DFT results

transition-state theory on HSE06-D3(BJ)//r2SCAN+rVV10 predicts that 3-hexyne adsorbed on β-Si₃N₄(0001) surface with OH and NH densities of 6.0 and 6.0 nm⁻², respectively (1.50 nm² supercell, gas pressure 10 Pa) (remark: not checked against measurements; the slab has a lower form) has a log10(equilibrium coverage) of the molecularly adsorbed species at 250 °C, as a fraction of sites and with reactions neglected of -7.1.
transition-state theory on optB88-vdW//r2SCAN+rVV10 gives the reaction Ge-H* + Ge2H6 → Ge-GeH2(GeH3)* + H2 on (2×1)-reconstructed Si₀.₅Ge₀.₅(100) with each dimer atom capped by one H (1.22 nm² supercell, gas pressure 10 Pa) (remark: not checked against measurements; one random arrangement of the alloy) a log10 k in s⁻¹ for the product desorption step at 250 °C of 12.4.
rev-vdW-DF2 gives the reaction SiH3N(CH3)2* → SiH2N(CH3)2* + H* on Si-terminated ZrSi2(021) (axes c < a < b) (remark: this method missed its lab check; DFT didn't follow the whole path) an activation barrier relative to the adsorbed reactant of 0.31 eV and an ETS − E(gas-phase reactant) of -0.86 eV.
r2SCAN+rVV10 on r2SCAN geometries predicts that an interstitial In impurity in hydrogenated silicon carbonitride dielectric (amorphous SiCN:H, [H] = 39 at.%) (q = +1, mean over supercells) (remark: not checked against measurements; the glass is a bond-switching model) has a barrier for 10 Å migration out of its deepest site of 1.05 eV.